Simulation summary

| crystal | space group | case | functional | computed Kane energy of the transition across the least direct gap [eV] |
|---|---|---|---|---|
| Cs2KAlAs2 (cesium potassium aluminum arsenide) | #72 | gap: HSE06, wavelength: 589, thickness: 500 | r²SCAN+rVV10 | 0.00 |
| Tl2PdI4Br2 | Pc | gap: HSE06, wavelength: 589, thickness: 500 | r²SCAN+rVV10 | 0.40 |
| KZnAs (potassium zinc arsenide) | #194 | gap: HSE06, wavelength: 800, thickness: 500 | r²SCAN+rVV10 | 8.52 |
| Tl2MgO4 (thallium magnesium oxide) | #91 | gap: HSE06, wavelength: 808, thickness: 500 | DFT (r2SCAN) | 0.09 |